{"compound": "Li3CaMnN3", "space_group": "R-3", "method": "r2SCAN", "volume [Å³ per atom]": 10.8}
{"compound": "Ru2WO6", "space_group": "P21/c", "method": "r2SCAN", "density [g/cm³]": 8.28, "energy above competing phases [meV/atom]": 25, "cohesive energy [eV/atom]": 5.78, "states at Fermi level [per eV per atom]": 0.23}
{"compound": "TiW7", "space_group": "Im-3m", "method": "PBEsol+DMFT at 600 K with a fixed double counting, paramagnetic", "paramagnet's gap by DMFT [eV]": 0.0, "mass enhancement by DMFT": 1.01, "electronic heat capacity coefficient γ by DMFT, per formula unit [mJ/(mol K²)]": 6.1, "largest instantaneous local moment along one axis by DMFT [μB]": 1.58, "paramagnet's largest lasting local moment along one axis by DMFT [μB]": 0.03}
{"compound": "NiMnN2", "space_group": "R-3m", "method": "r2SCAN", "formation energy [eV per atom]": -0.01}
{"compound": "ZnFe2V3O11", "space_group": "P-1", "method": "r2SCAN+U", "volume [Å³ per atom]": 12.3}
{"compound": "delafossite CuGaO2", "space_group": "R-3m", "method": "r2SCAN+U+rVV10", "shear modulus [GPa]": 63, "Young's modulus [GPa]": 168}
{"compound": "GeS3", "space_group": "C2221", "method": "r2SCAN+rVV10", "calculated least direct gap [eV]": 2.15}
{"compound": "PoBr3", "space_group": "P-1", "method": "r2SCAN+rVV10", "formation energy [eV per atom]": -0.46}
{"compound": "Hf2VAu", "space_group": "Pmma", "method": "r2SCAN", "calculated band gap [eV]": 0.00}
{"compound": "Sc2Zr2Ta7C9", "space_group": "P-1", "system": "(12-2) surface", "method": "r2SCAN", "surface energy [J/m²]": 2.03}
{"compound": "Ru2VO5", "space_group": "P-1", "method": "r2SCAN+U", "remark": "the magnetic order is undecided", "largest atomic moment [μB]": 0.78, "magnetisation [T]": 0.06, "size of the spin polarisation at Fermi level [%]": 100, "lead of parallel spins over the best other order [meV per magnetic atom]": -16}
{"compound": "Sc2Fe3Co", "space_group": "P4332", "method": "r2SCAN", "density [g/cm³]": 6.05, "energy above competing phases [meV/atom]": -18, "cohesive energy [eV/atom]": 4.71, "states at Fermi level [per eV per atom]": 0.35}
{"compound": "delafossite CuCoO2", "method": "HSE06", "calculated least direct gap [eV]": 3.26, "density [g/cm³]": 6.54, "energy above competing phases [meV/atom]": 20}
{"compound": "MgCd2ZnSi4As8", "space_group": "P-4", "method": "HSE06", "volume [Å³ per atom]": 23.2}
{"compound": "terbium trihydride", "space_group": "P213", "method": "r2SCAN", "remark": "4f moments left out", "magnetic moment [μB per atom]": 0.00}
{"compound": "Mn3Al2Si", "space_group": "C2/m", "system": "spin polarisation off", "method": "r2SCAN", "density [g/cm³]": 5.82, "cohesive energy [eV/atom]": 3.56, "states at Fermi level [per eV per atom]": 0.679}